{"compound": "orthorhombic (NH4)(N3)", "space_group": "Pmna, No. 53", "method": "r2SCAN+rVV10", "electron mass (along a) [m_e]": 1.1, "electron mass (along c) [m_e]": 1.3, "electron mass (along b) [m_e]": 2.0}
{"compound": "tetragonal Na2LiCuO2", "space_group": "P4_2/mnm, No. 136", "method": "DFT (r2SCAN)", "electron mass (in the ab plane) [m_e]": 1.7, "electron mass (along c) [m_e]": 2.6}
{"compound": "Li2NiGaO4", "space_group": "P2/m", "method": "r2SCAN+U", "electron mass (at 3° from [101]) [m_e]": 1.7, "electron mass (at 2° from [10−1]) [m_e]": 3.4, "electron mass (along b) [m_e]": 3.5}
{"compound": "YCrIrO6", "space_group": "P-31c", "method": "r2SCAN+U", "electron mass (in the ab plane) [m_e]": 5.5}
{"compound": "monoclinic CuHgPuO5", "space_group": "C2/c, No. 15", "method": "DFT (r2SCAN)", "electron mass (at 2° from a) [m_e]": 2.1, "electron mass (along b) [m_e]": 3.7, "electron mass (at 2° from the normal to the ab plane) [m_e]": 5.0}
{"compound": "tetragonal Ca3Mn2Ge3O12", "space_group": "I4_1/a, No. 88", "method": "r2SCAN+U", "electron mass (in the ab plane) [m_e]": 9.1}
{"compound": "monoclinic NaCSO3Cl3·H2O", "space_group": "P2_1/c, No. 14", "method": "r2SCAN+rVV10", "electron mass (along c) [m_e]": 3.4, "electron mass (along b) [m_e]": 5.2, "electron mass (normal to the bc plane) [m_e]": 38}
{"compound": "rhombohedral ZrNb3(PO4)6", "space_group": "R3, No. 146", "method": "DFT (r2SCAN)", "electron mass (in the ab plane) [m_e]": 4.3, "electron mass (along c) [m_e]": 5.5}
{"compound": "HgZn3S4", "space_group": "Pmn21", "method": "DFT (r2SCAN)", "electron mass (along c) [m_e]": 0.17, "electron mass (along a) [m_e]": 0.19, "electron mass (along b) [m_e]": 0.21}
{"compound": "monoclinic Pb3Cd2O8", "space_group": "C2/m, No. 12", "method": "DFT (r2SCAN)", "electron mass (at 5° from c) [m_e]": 0.19, "electron mass (across that direction) [m_e]": 0.20}
{"compound": "Rb5I4Cl", "space_group": "Immm", "method": "r2SCAN+rVV10", "electron mass (along c) [m_e]": 0.36, "electron mass (along b) [m_e]": 0.36, "electron mass (along a) [m_e]": 0.38}
{"compound": "SrScSi4N7", "space_group": "P63mc", "method": "DFT (r2SCAN)", "electron mass (in the ab plane) [m_e]": 1.1, "electron mass (along c) [m_e]": 1.4}
{"compound": "BaSi7P10", "space_group": "P1", "method": "DFT (r2SCAN)", "electron mass (at 26° from b) [m_e]": 0.23, "electron mass (at 34° from the normal to the ab plane) [m_e]": 0.39, "electron mass (at 12° from the normal to the bc plane) [m_e]": 1.3}
{"compound": "YH3", "space_group": "P63cm", "method": "DFT (r2SCAN)", "electron mass (in the ab plane) [m_e]": 0.46, "electron mass (along c) [m_e]": 0.51}
{"compound": "CoMnGaO4", "space_group": "P4122", "method": "r2SCAN+U", "electron mass (in the ab plane) [m_e]": 0.94, "electron mass (along c) [m_e]": 5.1}
{"compound": "MnCr2HfS6", "space_group": "R3", "method": "DFT (r2SCAN)", "electron mass (in the ab plane) [m_e]": 1.2, "electron mass (along c) [m_e]": 1.5}